{"compound": "tungsten disulphide", "system": "ultrathin sheet", "method": "DFT (PBEsol)", "electron affinity [eV]": 3.92}
{"compound": "barium titanium oxide", "space_group": "No. 35", "system": "neutral barium vacancy, +2.4% biaxial strain in the (110) plane, 30-atom supercell", "method": "DFT (PBE)", "remark": "doubtful: the moment doesn't fit the electron count, so bands are partly filled on this k-mesh", "net spin moment of the cell [μB]": 0.665, "largest spin moment on one atom [μB]": 0.164}